Computed values

CuZnPdF6 (P-31c) was studied in r2SCAN, where its m_n* parallel to the (001) plane equals 6.9 mₑ and its electron effective mass along [001] equals 5.8 mₑ. La2CuIrO6 (#12) was studied in r2SCAN, where its electron effective mass along [010] equals 1.1 mₑ and its electron effective mass along [001] equals 9.0 mₑ. Within r2SCAN+rVV10, Cs2K2CdSb2 (#166) is found to have a m_n* parallel to the (001) plane of 0.29 mₑ and an electron effective mass along [001] of 0.30 mₑ. Within r2SCAN, Ca2(HF)2(AsF6)(HF2)2F (#95) is found to have a m_n* parallel to the (001) plane of 1.4 mₑ and an electron effective mass along [001] of 1.4 mₑ. Within r2SCAN, Cs2NiH4 (#139) is found to have a m_n* parallel to the (001) plane of 0.52 mₑ and an electron effective mass along [001] of 0.74 mₑ. Within r2SCAN+rVV10, C11H6ClO3P (#2) is found to have a m_e* (2° from [1−10]) of 4.1 mₑ, an effective electron mass at 8° to the ab-plane normal of 8.1 mₑ and a m_e* (15° from [110]) of 37 mₑ. Within r2SCAN+rVV10, RbTlZnBr4 (#11) is found to have a m_e* (5° from [10−1]) of 0.45 mₑ, an electron effective mass along [010] of 0.75 mₑ and a m_e* (12° from [101]) of 1.8 mₑ. C15H13NO (Cc) was studied in r2SCAN+rVV10, where its electron effective mass along [010] equals 1.8 mₑ, its electron effective mass in a direction tilted 6 degrees from the c axis equals 2.8 mₑ and its effective electron mass at 6° to the a* axis equals 12 mₑ.